Q: What does r²SCAN+U give for MnWF5 (Cm)?
A: The net magnetic moment μ is 0.00 μB/atom.

Q: What does r²SCAN+rVV10 give for K3Ru4P5 (C2/m)?
A: The net magnetic moment μ is 0.00 μB/atom.

Task: estimate the r²SCAN+U result for triclinic Cr1 I4 Mn1 (P$\bar{1}$, triclinic).
Answer: net magnetic moment μ 0.00 μB/atom

Task: estimate the r2SCAN meta-GGA result for ZnVO2 (R-3m).
Answer: net magnetic moment μ 0.00 μB/atom

Task: estimate the HSE06 hybrid DFT result for monoclinic As1 Au1 O3 (C2/m, monoclinic).
Answer: net magnetic moment μ 0.00 μB/atom

Q: What does r2SCAN meta-GGA give for tetragonal Al2 Pt1 Rh1 (P4/mmm, tetragonal)?
A: The net magnetic moment μ is 0.00 μB/atom.

Task: estimate the r2SCAN meta-GGA result for UTa2N2 (R-3m).
Answer: net magnetic moment μ 0.42 μB/atom

Q: What does r²SCAN+U give for triclinic C2 Li1 Mn1 O6 (P$\bar{1}$, triclinic) (remark: the magnetic order is undecided)?
A: The net magnetic moment μ is 0.00 μB/atom.

Q: What does r²SCAN+rVV10 give for tetragonal Co1 Ta1 Te1 (P4/nmm, tetragonal) (remark: the magnetic order is undecided)?
A: The net magnetic moment μ is 0.19 μB/atom.

Task: estimate the r²SCAN+rVV10 result for antifluorite dipotassium selenide.
Answer: net magnetic moment μ 0.00 μB/atom

Q: What does DFT (PBE) give for CeRu3Al2 (P6/mmm)?
A: The net magnetic moment μ is 0.00 μB/atom.

Task: estimate the r2SCAN meta-GGA result for orthorhombic Cs3 Sb2 Y1 (Ibam, orthorhombic).
Answer: net magnetic moment μ 0.00 μB/atom